Simulation summary

When an O atom (bonded to 1 In and 2 Ga; 3.09 Å from the defect) at an O vacancy holding one H (charge +1; as H on metal; the missing O was bonded to 2 In, 1 Ga and 1 Zn; nearest metals Ga at 1.8 Å, Zn at 2.1 Å, In at 2.2 Å, In at 2.5 Å and In at 3.4 Å) in amorphous indium gallium zinc oxide with an atomic ratio of In:Ga:Zn = 3:2:1 is calculated with LAK on r2SCAN geometries (remark: such values missed their lab check; a learned potential made the glass), the quadrupole coupling C_Q of ¹⁷O is 3.84 MHz.
When an O atom (bonded to 2 Ga and 1 Zn; to 1 In, 2 Ga and 1 Zn without the defect; 2.53 Å from the defect) at an O vacancy (charge +2; the missing O was bonded to 1 Ga and 2 Zn; nearest metals Zn at 2.1 Å, Ga at 2.1 Å, Zn at 2.9 Å, In at 2.9 Å and Ga at 3.1 Å) in a-InGaZnO4 cooled at a rate of 3 × 10¹² K/s is calculated with HSE06 on r2SCAN geometries (remark: such values missed their lab check; a learned potential made the glass; includes a lasting rearrangement of the glass), the quadrupole coupling C_Q of ¹⁷O is 6.67 MHz.
When an O atom (bonded to 1 Ga and 2 Zn; to 1 In, 1 Ga and 2 Zn without the defect; 3.10 Å from the defect) at two interstitial H from a split H2 (charge 0; as one H on metal and a hydroxyl; the metals nearest to either H are Zn at 1.6 Å, Zn at 2.5 Å, In at 2.6 Å, In at 2.6 Å and In at 2.8 Å) in amorphous indium gallium zinc oxide with an atomic ratio of In:Ga:Zn = 1:1:2 is calculated with DFT (r2SCAN) (remark: such values missed their lab check; a learned potential made the glass), the quadrupole coupling C_Q of ¹⁷O is 2.63 MHz and the field-gradient asymmetry η is 0.80.
When an O atom (bonded to 1 Ga and 2 Zn; 2.78 Å from the defect) at an O vacancy holding two H (charge +2; as one H on metal and a hydroxyl; the missing O was bonded to 2 Ga and 1 Zn; nearest metals Ga at 1.8 Å, Ga at 1.9 Å, Zn at 3.2 Å, Ga at 3.4 Å and Ga at 3.5 Å) in amorphous Ga-Zn-O with Ga:Zn = 2:1 is calculated with LAK on r2SCAN geometries (remark: such values missed their lab check; a learned potential made the glass), the quadrupole coupling C_Q of ¹⁷O is 4.53 MHz.
When an O atom (bonded to 2 In and 2 Zn; 3.46 Å from the defect) at an O vacancy holding one H (charge -1; as H on metal; the missing O was bonded to 2 In and 2 Zn; nearest metals Zn at 1.7 Å, In at 1.8 Å, Zn at 2.0 Å, In at 2.4 Å and In at 3.5 Å) in amorphous indium gallium zinc oxide with an atomic ratio of In:Ga:Zn = 2:1:3 is calculated with HSE06 on r2SCAN geometries (remark: such values missed their lab check; a learned potential made the glass; it may ionize in a larger cell; metals trap two of the electrons, and in HSE06 such forms are almost never as stable as charge +1), the quadrupole coupling C_Q of ¹⁷O is -0.94 MHz.
When an O atom (bonded to 2 In and 2 Zn; 2.77 Å from the defect) at an O vacancy with two H 4.3 Å away (charge 0; as two H on metals; the missing O was bonded to 4 In; the metals nearest to the vacant site are In at 2.2 Å, In at 2.7 Å, In at 2.7 Å, In at 2.9 Å and Zn at 3.0 Å) in amorphous In-Zn-O with In:Zn = 1:2 is calculated with HSE06 on r2SCAN geometries (remark: such values missed their lab check; a learned potential made the glass; includes a lasting rearrangement of the glass), the quadrupole coupling C_Q of ¹⁷O is 2.48 MHz.
We ran HSE06 on r2SCAN geometries on an O atom (bonded to 4 In at 2.23 to 2.31 Å) in amorphous indium gallium zinc oxide with an atomic ratio of In:Ga:Zn = 4:1:1 (defect-free, quenched sample 7) (remark: such values missed their lab check; a learned potential made the glass) and found that its quadrupole coupling C_Q of ¹⁷O is -2.10 MHz.
We ran DFT (r2SCAN) on an O atom (bonded to 3 In and 1 Ga; 2.91 Å from the defect) (the higher in coupling of 2 such) at an O vacancy holding one H (charge +1; as H on metal; the missing O was bonded to 4 In; nearest metals In at 2.2 Å, In at 2.4 Å, In at 2.6 Å, In at 2.7 Å and Ga at 2.9 Å) in amorphous In-Ga-O with In:Ga = 3:1 (remark: such values missed their lab check; a learned potential made the glass) and found that its quadrupole coupling C_Q of ¹⁷O is 2.92 MHz and its field-gradient asymmetry η is 0.68.
When an O atom (bonded to 3 Ga; 2.23 Å from the defect) at an O vacancy holding one H (charge +1; as H on metal; the missing O was bonded to 3 Ga; nearest metals Ga at 1.9 Å, Ga at 2.0 Å, Ga at 2.3 Å, Ga at 3.4 Å and Ga at 3.4 Å) in amorphous Ga-Zn-O with Ga:Zn = 5:1 is calculated with DFT (r2SCAN) (remark: such values missed their lab check; a learned potential made the glass), the quadrupole coupling C_Q of ¹⁷O is 5.07 MHz and the field-gradient asymmetry η is 0.47.
We ran DFT (r2SCAN) on an O atom (bonded to 2 In and 1 Zn; 3.56 Å from the defect) at interstitial H (charge +1; as a hydroxyl; nearest metals In at 2.6 Å, In at 2.7 Å, In at 2.7 Å, Zn at 2.8 Å and In at 2.9 Å) in amorphous In-Zn-O with In:Zn = 2:1 (remark: such values missed their lab check; a learned potential made the glass; includes a lasting rearrangement of the glass) and found that its quadrupole coupling C_Q of ¹⁷O is 4.24 MHz and its field-gradient asymmetry η is 0.50.
We ran DFT (r2SCAN) on an O atom (bonded to 1 In and 3 Zn; 3.26 Å from the defect) at an O vacancy holding one H (charge +1; as H on metal; the missing O was bonded to 1 Ga and 2 Zn; nearest metals Ga at 1.8 Å, Zn at 2.1 Å, Zn at 2.8 Å, Zn at 3.2 Å and Zn at 3.3 Å) in amorphous indium gallium zinc oxide with an atomic ratio of In:Ga:Zn = 1:1:4 (remark: such values missed their lab check; a learned potential made the glass) and found that its quadrupole coupling C_Q of ¹⁷O is 3.73 MHz and its field-gradient asymmetry η is 0.79.
We ran LAK on r2SCAN geometries on an O atom (bonded to 1 Ga and 3 Zn; 2.55 Å from the defect) at an O vacancy (charge 0; the missing O was bonded to 1 Ga and 3 Zn; nearest metals Ga at 1.4 Å, Zn at 1.6 Å, Zn at 2.2 Å, Zn at 2.3 Å and Zn at 3.2 Å) in amorphous Ga-Zn oxide (Ga:Zn = 1:2) (remark: such values missed their lab check; a learned potential made the glass) and found that its quadrupole coupling C_Q of ¹⁷O is 2.89 MHz.
We ran LAK on r2SCAN geometries on an O atom (bonded to 3 Ga and 1 Zn; 2.84 Å from the defect) at an O vacancy holding one H (charge +1; as H on metal; the missing O was bonded to 2 Ga; nearest metals Ga at 1.8 Å, Ga at 2.4 Å, Zn at 2.7 Å, Ga at 2.9 Å and Zn at 3.0 Å) in amorphous indium gallium zinc oxide with an atomic ratio of In:Ga:Zn = 1:4:1 (remark: such values missed their lab check; a learned potential made the glass) and found that its quadrupole coupling C_Q of ¹⁷O is 2.29 MHz.
When an O atom (bonded to 3 In and 1 Zn; 3.76 Å from the defect) at interstitial H (charge -1; as a hydroxyl; nearest metals In at 2.6 Å, In at 2.7 Å, Ga at 2.7 Å, In at 2.8 Å and In at 3.0 Å) in amorphous indium gallium zinc oxide with an atomic ratio of In:Ga:Zn = 2:1:2 is calculated with LAK on r2SCAN geometries (remark: such values missed their lab check; a learned potential made the glass; it may ionize in a larger cell; metals trap two of the electrons, and in HSE06 such forms are almost never as stable as charge +1; includes a lasting rearrangement of the glass), the quadrupole coupling C_Q of ¹⁷O is -2.84 MHz.
We ran HSE06 on r2SCAN geometries on an O atom (bonded to 2 Ga and 2 Zn at 1.89 to 2.07 Å) in amorphous Ga-Zn oxide (Ga:Zn = 1:1) (defect-free, quenched sample 3) (remark: such values missed their lab check; a learned potential made the glass) and found that its quadrupole coupling C_Q of ¹⁷O is 2.16 MHz.
When an O atom (bonded to 2 Ga and 1 Zn at 1.83 to 2.03 Å) in amorphous indium gallium zinc oxide with an atomic ratio of In:Ga:Zn = 1:2:1 (defect-free, quenched sample 6) is calculated with DFT (r2SCAN) (remark: such values missed their lab check; a learned potential made the glass), the quadrupole coupling C_Q of ¹⁷O is 4.57 MHz and the field-gradient asymmetry η is 0.33.